Crystal & System & Functional & Remark & Result \\
\hline
interstitial hydrogen in amorphous indium tungsten zinc oxide (In:W:Zn = 3:1:2) & mean across samples & HISS & a learned potential made the glass; the activation energy is too high, to judge by measurements on In-Ga-Zn oxides & percolation threshold energy for long-range hopping above the most stable site, charge state +1 1.34 eV \\
oxygen vacancy in amorphous In–Ga–Zn–O (In:Ga:Zn = 3:1:2) & N = 168 atoms, sample 5 & HSE06 (relaxed in HSE06) & a learned potential made the glass; not checked against measurements; the highest saddle's energy is only estimated & percolation threshold energy for long-range hopping above the most stable site, charge state +2 1.09 eV \\